K2Sn2O5 [C2/m] by DFT (r2SCAN) -> computed smallest valence-to-conduction band gap at the same k-point 1.935 eV
S [P21/c], external pressure of 1.5 GPa by vdW-DF-C09 -> computed smallest valence-to-conduction band gap at the same k-point 2.134 eV
Hf4SnS3Se7 [P3m1] by HSE06+D3 -> computed smallest valence-to-conduction band gap at the same k-point 1.966 eV
Li4Sr4Bi3Sb [I4mm], +1.5% uniaxial deformation along [100], cell otherwise fixed by DFT (r2SCAN) -> computed smallest valence-to-conduction band gap at the same k-point 1.069 eV
Sn3O4 [P21/c], -3% biaxial strain parallel to (100) by r2SCAN+rVV10 -> computed smallest valence-to-conduction band gap at the same k-point 2.219 eV
CsAgC2 [P42/mmc] by WC -> computed smallest valence-to-conduction band gap at the same k-point 2.466 eV
TlC4O2F2 [P-1], under uniaxial strain of +1.5% in the [010] direction by hybrid DFT (HSE06) (remark: doubtful: it relaxed to a cell whose proportions differ from the given one's by over 8%) -> computed smallest valence-to-conduction band gap at the same k-point 4.602 eV, strain energy -0.007 meV/atom, σ (uniaxial, tension positive) 0.084 GPa
MgSnZn2O4 [Imm2] by DFT (LDA) -> computed smallest valence-to-conduction band gap at the same k-point 1.798 eV
Sr2AuAsO6 [C2/m], +0.75% biaxial strain parallel to (010) by LMBJ -> computed smallest valence-to-conduction band gap at the same k-point 2.624 eV
Mg4S2SeTe [P4/mmm] by WC -> computed smallest valence-to-conduction band gap at the same k-point 1.719 eV
C16H12N2O8PtS4 [P-1], external pressure of 6 GPa by HISS+SOC -> computed smallest valence-to-conduction band gap at the same k-point 2.305 eV
ZnAc2O4 [I4/mmm], -0.5% biaxial strain parallel to (001) by hybrid DFT (HSE06) -> computed smallest valence-to-conduction band gap at the same k-point 4.364 eV, strain energy 0.658 meV/atom, average in-plane stress (tensile positive) -1.279 GPa
Sn2Ta2O7 [C2/m] by HSEsol -> computed smallest valence-to-conduction band gap at the same k-point 2.779 eV
Mg2LuTaO6 [R3] by HSEsol -> computed smallest valence-to-conduction band gap at the same k-point 6.079 eV
Bi6O8Se [R-3], on the lattice of Bi6O8S by evGW0@r2SCAN -> computed smallest valence-to-conduction band gap at the same k-point 2.951 eV, median photon energy of the optical transitions 5.887 eV
Mo2S2SeTe, two-dimensional (2D) nanosheet, biaxial strain ε∥ = +0.8% by DFT (PBEsol) -> computed smallest valence-to-conduction band gap at the same k-point 1.386 eV